DFT results

At the r²SCANh level, Ag2CuTaTe4 [#111] shows a computed minimum direct energy gap of 2.323 eV.
According to PBEsol, AlInN4Sc2 [#166] (uniaxial strain ε = -1% along [0001]) has a computed minimum direct energy gap of 2.124 eV.
As measured, unstrained OZn (zinc blende, F-43m) has a band gap of 3.27 eV. At the r2SCAN level, B3 OZn ((110) plane strained biaxially by -0.8%) shows a computed minimum direct energy gap of 1.115 eV.
According to r²SCAN+rVV10, Hf2S2Se4Zr [#12] has a computed minimum direct energy gap of 0.993 eV.
As measured, unstrained CdS (zincblende, F-43m) has a band gap of 2.4 eV (300 K, direct). According to HSE06, zinc-blende CdS [#216] ((111) plane strained biaxially by +2%) has a computed minimum direct energy gap of 1.907 eV.
According to PBEsol, O3PbTi [#11] has a computed minimum direct energy gap of 2.988 eV.
At the r²SCAN0 level, As2Ba2OSr2 [#139] shows a computed minimum direct energy gap of 2.075 eV.
According to r2SCAN, S5SnZn4 [#44] (same cell size and shape as SnZn4Se5) (remark: doubtful: the cells may differ in a second way, such as a distortion that only some of them made, so their differences needn't come from the stated change) has a computed minimum direct energy gap of 2.195 eV.
At the HSE06 level, Na2CdGeS4 [I-4] shows a computed minimum direct energy gap of 3.464 eV, a GH of 11.26 GPa, a Young's modulus (Voigt–Reuss–Hill average) of 30.45 GPa, an elastic tensor component C11 of 58.26 GPa, an elastic tensor component C12 of 26.50 GPa and an elastic tensor component C13 of 31.49 GPa.
According to r²SCAN+D3(BJ), BrF4NO [#108] (P = 3 GPa) has a computed minimum direct energy gap of 2.104 eV.
According to HSE06, Al7N2P5 [#160] has a computed minimum direct energy gap of 1.027 eV and a hole effective mass (harmonic mean over directions) of 0.458 m_0.
At the HSE06 level, AlAs5Ga2La2 [#119] shows a computed minimum direct energy gap of 0.457 eV.
According to GW (G0W0@HSE06), Hg2MgS6Zn3 [#156] (P = 1.5 GPa) has a computed minimum direct energy gap of 2.217 eV.
According to LDA, S3Se5Sn3Ti [#156] (uniaxial strain ε = +0.8% along [1-100]) (remark: doubtful: the cells may differ in a second way, such as a distortion that only some of them made, so their differences needn't come from the stated change) has a computed minimum direct energy gap of 0.325 eV.
According to r2SCAN, Ba4OP2 [#64] ((001) plane strained biaxially by -0.5%) has a computed minimum direct energy gap of 1.293 eV.
According to r²SCAN+rVV10, HgMg2Se8Zn5 [#156] has a computed minimum direct energy gap of 1.037 eV.